{"formula": "amorphous Ga-Zn-O with Ga:Zn = 1:5", "case": "O atom (bonded to 1 Ga and 2 Zn at 1.85 to 1.98 Å), defect-free quenched configuration #1", "xc": "r²SCAN", "remark": "such values missed their lab check; a learned potential made the glass", "C_Q(¹⁷O) [MHz]": 4.69, "asymmetry parameter of the nuclear quadrupole interaction": 0.14}
{"formula": "the transition state of the gas-phase addition Nb((CH3)3CN)(N(CH3)2)3 + H2O → Nb((CH3)3CNH)(N(CH3)2)3(OH)", "case": "singlet path", "xc": "ωB97X-D3(BJ)", "magnitude of the imaginary wavenumber [1/cm]": 1369, "Nb···H separation in the additional bonding contact between the reactants [Å]": 2.14, "Mayer bond order (MBO) of the additional Nb–H bond linking the reactants": 0.15, "Hirshfeld group charge Q of the atoms originating from the first reactant [e]": 0.15}
{"formula": "Ru(0001)-p(2×2)-O (θ = 1/4, hcp sites)", "case": "intact adsorbed MgCp2, surface concentration Γ = 0.99 nm⁻²", "xc": "r2SCAN on r2SCAN+rVV10 geometries", "remark": "partly dissociated, with a bond stretched by over 18%", "work function of the adsorbate-covered surface [eV]": 4.22}
{"formula": "Ga6La", "sg": "P4/nbm, #125", "case": "r²SCAN geometry", "xc": "PBEsol + Boltzmann transport with a constant relaxation time", "remark": "the same calculation in r2SCAN missed its lab check on Hall coefficients for a constant mean free path; so anisotropic that a polycrystal's value can lie far from the mean", "initial slope dρ_H/dB of the ordinary Hall resistivity for B ∥ a at 295 K (negative if electron-like) [×10⁻¹⁰ m³/C]": -12.6, "R_H (ordinary, B → 0, B ∥ c, T = 295 K, negative if electron-like) [×10⁻¹⁰ m³/C]": -2.13, "295 K ordinary Hall coeff. (low field, avg. over directions, − for electrons, + for holes) [×10⁻¹⁰ m³/C]": -9.13}
{"formula": "amorphous In-Ga-Zn-O (In:Ga:Zn = 2:1:3)", "case": "O atom (neighbours Zn at 2.05 Å (which has 5 O), Zn at 2.08 Å (4 O), In at 2.16 Å (5 O), In at 2.16 Å (5 O); 3.47 Å from the defect) at an O vacancy (charge +1; the missing O was bonded to 2 In and 2 Zn; nearest metals In at 1.8 Å, Zn at 1.8 Å, Zn at 2.4 Å, In at 2.4 Å and Zn at 3.7 Å)", "xc": "r²SCAN", "remark": "a learned potential made the glass; it may ionize in a larger cell; this form is never the stable one in HSE06", "s-orbital spin population in the atom's PAW sphere [electrons]": 0.005, "p spin population ρ_p inside the atom's PAW sphere [electrons]": 0.051}
{"formula": "clean α-Al2O3(0001)", "case": "C atom (bonded to 3 H and Si; C-Si 1.86 Å) of intact adsorbed SiMe3(OMe), surface concentration Γ = 0.73 nm⁻²", "xc": "PBEsol ΔSCF on r2SCAN+rVV10 geometries", "remark": "not checked against measurements; at best metastable, as a reacted form is lower", "core-level C 1s binding-energy shift (relative to C bonded to 3 H and Si in gaseous SiMe3(OMe)) [eV]": 0.33}
{"formula": "amorphous In-Zn oxide (In:Zn = 5:1)", "case": "In atom (bonded to 6 O at 2.09 to 2.41 Å), defect-free, quenched sample 1", "xc": "HSE06 on r2SCAN geometries", "remark": "such values missed their lab check, which had only other elements; a learned potential made the glass; the sign means little, as η is near 1", "¹¹⁵In NQCC (C_Q) [MHz]": -195}
{"formula": "aluminum nitride", "case": "Au dopant on an Al site, 1 × 10^20 defects per cm^3, each with charge +1 and 3 unpaired electrons, no scattering by free carriers, mean over crystal directions", "xc": "HSE06 (partly with r2SCAN force constants) + T-matrix and Boltzmann transport", "remark": "the same calculation in r2SCAN missed its lab check on dopants that give free carriers; the defect's scattering is probably a little low; leaves out scattering by the defect's spin or reorientation; from a small supercell, whose images affect the defect strongly", "κ_L (300 K, defect IFC perturbation only) [W/(m·K)]": 183}
{"formula": "the gas-phase dissociative ionization e⁻ + WF6(NHMe2) → WF6 + HNMe2⁺ + 2 e⁻", "xc": "B2GP-PLYP-D3(BJ)//ωB97X-D3(BJ)", "remark": "not checked against measurements", "thermodynamic threshold (T = 0 K) [eV]": 8.86}
{"formula": "an isolated pair of neutral Kr and Rb atoms", "case": "lowest electronic state found, spin-unrestricted", "xc": "scalar-relativistic r2SCAN", "N_α − N_β at R = 2.2 Å": 1, "N_α − N_β at R = 2.4 Å": 1, "N_α − N_β at R = 2.6 Å": 1, "N_α − N_β at R = 2.8 Å": 1, "N_α − N_β at R = 3 Å": 1, "N_α − N_β at R = 3.25 Å": 1}
{"formula": "aqueous-phase scission of the germanium–oxygen bond in Ge(OH)3-OGeH3 (a molecular model for GeO2) by the F⁻ ion", "case": "associative attack at 1 molar etchant, with 3 more water molecules included explicitly", "xc": "r2SCAN-D4/SMD//B3LYP-D4", "remark": "this method missed its lab check", "relative free energy of the product complex (PC) at 25 °C, with the sum of the isolated reactants set to zero [kJ/mol]": 15.2}
{"formula": "H loss from SiHBr2* to give SiBr2* and H* on Si-terminated C49-TiSi2(021) (a axis shortest, b axis longest)", "xc": "harmonic transition-state theory on optB88-vdW//rev-vdW-DF2", "remark": "the same calculation in rev-vdW-DF2 missed its lab check on barriers", "log10 of the forward rate constant in s⁻¹ at 200 °C": 9.1, "log10 of the forward rate constant in s⁻¹ at 300 °C": 9.8, "log10 of the forward rate constant in s⁻¹ at 400 °C": 10.3, "log10 of the reverse rate constant in s⁻¹ at 300 °C, per site at unit coverages": 7.6}
{"formula": "ZB GaN containing 4.17% lanthanum (cation basis)", "case": "stress-free, Ga46La2N48 SQS supercell, one configuration", "xc": "r2SCAN+rVV10", "Ga effective coordination number": 4.0, "mean bond distance of Ga to its bonded neighbours [Å]": 1.951, "La effective coordination number": 4.0, "mean bond distance of La to its bonded neighbours [Å]": 2.305, "N effective coordination number": 3.9, "mean bond distance of N to its bonded neighbours [Å]": 1.953}
{"formula": "Cl adatom on Si-terminated NiSi2(111) (fluorite structure), one per surface cell", "case": "terminated with the top layer 0.78 Å above the next ((Ni)) layer, surface cell area 151 Å²", "xc": "LAK + Boltzmann transport", "remark": "the same calculation in r2SCAN missed its lab check on pure metals", "complement of the specularity parameter, 1 - p (0 for specular scattering)": 0.551, "excess resistivity × film thickness per surface, thick-film limit [μΩ cm nm]": 17.26, "diffuse scattering cross section per defect [Å²]": 6.1, "defect-induced increase in the resistivity-thickness product, scaled to a defect density of 1 nm⁻² [μΩ cm nm]": 1.92}
{"formula": "Cr(CO)6 on hydroxylated α-cristobalite SiO2(101) with 4.9 Q3 silanols per nm²", "case": "0.61 intact molecules per nm²", "xc": "HSE06-D3//r2SCAN+rVV10", "remark": "the same calculation in r2SCAN+rVV10 missed its lab check", "adsorption energy E_ads (negative = exothermic) [eV]": -0.59}
{"formula": "a 6-atom Sn cluster on bare TiN(100)", "case": "lowest form found, unreacted with the surface", "xc": "r2SCAN+rVV10", "remark": "this method missed its lab check; a larger cell may hold a lower, longer shape", "E_b = [n E_adatom/slab − E_cluster/slab − (n − 1) E_slab]/n [eV]": 0.21, "single-atom removal energy, referenced to an isolated adatom on the surface [eV]": 0.30, "per-atom atomization energy of the supported cluster, to free atoms and the bare surface [eV]": 3.22, "reaction energy for dissociation into adsorbed fragments of 4 and 2 atoms [eV]": 0.03, "reaction energy for dissociation into adsorbed fragments of 3 and 3 atoms [eV]": 0.10}
{"formula": "a free-standing (010) film of 6 cation layers cut from polar orthorhombic (Pca21) HfO2", "case": "polar axis c, with 1 HF taken up on each face per 26 Å² cell", "xc": "r2SCAN+rVV10", "remark": "not checked against measurements", "deviation of the cation interplanar spacing d_1,2 from its bulk value (planes indexed from the surface, averaged over the two film surfaces) [%]": -1.4, "deviation of the cation interplanar spacing d_2,3 from its bulk value (planes indexed from the surface, averaged over the two film surfaces) [%]": 0.1, "deviation of the cation interplanar spacing d_3,4 from its bulk value (planes indexed from the surface, averaged over the two film surfaces) [%]": -0.5}
{"formula": "Ti(C2H5)F3* → TiF3* + C2H5* on the Al-terminated γ-TiAl (110) surface", "xc": "optB88-vdW//rev-vdW-DF2", "remark": "the same calculation in rev-vdW-DF2 missed its lab check", "intrinsic activation energy of the surface step, from the adsorbed reactant [eV]": 1.02}
{"formula": "interstitial H at the coincidence interface of tetragonal MoSi2(110) with Ti-terminated TiN(111)", "case": "1 solute per 0.71 nm², 4:9 surface unit cell match, twist angle 0.1°, TiN strain 0.9% and 0.6%", "xc": "r²SCAN", "remark": "not checked against measurements; an idealized interface, with no sites tried inside the TiN", "segregation energy at the most stable site, relative to an interstitial site in bulk MoSi2 (negative = favourable) [eV]": -1.39}
{"formula": "free-standing (110) slab of tetragonal (P42/nmc) ZrO2 with 6 cation layers", "case": "indexing cell: 3.6 × 3.6 × 5.2 Å, surface substitution: O → 2 F, count on each face: 2 per 26 Å² cell", "xc": "HSE06 on r2SCAN+rVV10 geometries", "remark": "not checked against measurements; it may have no barrier to the lower form; only metastable", "γ_surf (mean of both faces, relative to the crystal and free HF and H2O at 0 K) [J/m2]": -1.4, "formation energy relative to bulk monoclinic P21/c and gas-phase HF and H2O at 0 K [meV per cation]": -278.2, "ΔE per O → 2 F exchange vs. the bare slab (HF in, H2O out, negative if favorable) [eV]": -2.594, "vacuum-level difference ΔE_vac between the two sides (absolute value) [eV]": 0.12, "ionisation potential shift relative to the clean slab (measured from the bulk valence band maximum, averaged over the two faces) [eV]": 0.17}
{"formula": "asymmetric coincidence-site-lattice GB in bcc W, Σ = 75, 52.2°, (3 -4 0)/(2 -11 10), with C interstitial", "case": "site at rank 2 of 135 in descending stability according to a machine-learned interatomic potential, solute atoms per area 0.66 nm⁻²", "xc": "r2SCAN + Landauer transport", "remark": "this method missed its lab check on pure metals' clean boundaries", "excess specific resistance relative to the clean boundary [fΩ m²]": -0.004, "AR [fΩ m²]": 1.62, "mean electron reflectivity seen from the (3 -4 0) grain [%]": 56.8, "mean electron reflectivity seen from the (2 -11 10) grain [%]": 57.2, "Landauer conductance per unit area [×10¹⁵ S/m²]": 0.3512}
{"formula": "gaseous TiHF2", "case": "name: difluorohydridotitanium", "xc": "ωB97X-D3(BJ)", "harmonic vibrational frequency of mode 1 of 6 (ascending order) [1/cm]": 158, "harmonic vibrational frequency of mode 2 of 6 (ascending order) [1/cm]": 190, "harmonic vibrational frequency of mode 3 of 6 (ascending order) [1/cm]": 528, "harmonic vibrational frequency of mode 4 of 6 (ascending order) [1/cm]": 696, "harmonic vibrational frequency of mode 5 of 6 (ascending order) [1/cm]": 780, "harmonic vibrational frequency of mode 6 of 6 (ascending order) [1/cm]": 1729}
{"formula": "Cu (111), bare", "case": "inhibitor layer of imidazole (bound by imidazole → C3H3N2* + ½ H2), in-plane cell area 1.48 nm²", "xc": "RPBE//r2SCAN+rVV10", "remark": "r2SCAN+rVV10 missed its lab check on layers' densities and losses", "differential reaction energy per molecule between coverages of 0 and 0.7 nm⁻² [eV]": 0.42, "differential reaction energy per molecule between coverages of 0.7 and 1.3 nm⁻² [eV]": 0.58, "differential reaction energy per molecule between coverages of 1.3 and 2 nm⁻² [eV]": 0.71, "differential reaction energy per molecule between coverages of 2 and 2.7 nm⁻² [eV]": 0.81, "differential reaction energy per molecule between coverages of 2.7 and 3.4 nm⁻² [eV]": 0.50, "differential reaction energy per molecule between coverages of 3.4 and 4 nm⁻² [eV]": 0.97}
{"formula": "a-InGaZnO4 at a low density of 5.53 g/cm³", "case": "Ga atom (bonded to 4 O; 3.06 Å from the defect) at interstitial H (charge -1; as H on metal; nearest metals Ga at 1.6 Å, Zn at 1.7 Å, Ga at 3.1 Å, Ga at 3.1 Å and Ga at 3.1 Å)", "xc": "LAK on r2SCAN geometries", "remark": "such values missed their lab check; a learned potential made the glass; usually not the lowest form at this charge", "⁷¹Ga C_Q [MHz]": 16.1}